{"compound": "BCl(CH₃)₂ + HCl → BCl₂CH₃ + CH₄ (gas-phase protonolysis)", "method": "ωB97X-D3(BJ)", "r(B–Cl) for the bond formed in the first product [Å]": 1.75, "MBO of the newly formed B–Cl bond in product 1": 1.30, "Hirshfeld charge of B in the first product [e]": 0.18, "length of the newly formed H–C bond in the second product [Å]": 1.10, "Mayer bond order (MBO) of the newly formed H–C bond in the second product": 1.00}
{"compound": "4H-silicon carbide", "system": "(Mg_Si + N_C) complex, 4H polytype, charge 0, spin 1/2, on the hexagonal site of C and the quasi-cubic site of Si, about C1 symmetry, nucleus: C with 3 Si at 1.85 to 1.87 Å and 1 Mg at 2.18 Å, with the most spin", "method": "r2SCAN on HSE06 geometries", "remark": "in a test radical the isotropic part was over 25% off the all-electron value", "isotropic HFCC for ¹³C [MHz]": 75.4, "¹³C anisotropic hyperfine parameter b (A∥ = a + 2b) [MHz]": 48.3}